* C8H6N6O5 in P-1, triclinic: r²SCAN + SOC valence spin splitting 0.00 meV, valence spin splitting coefficient α 0.00 eV Å, conduction spin splitting 0.00 meV, conduction spin splitting coefficient α 0.00 eV Å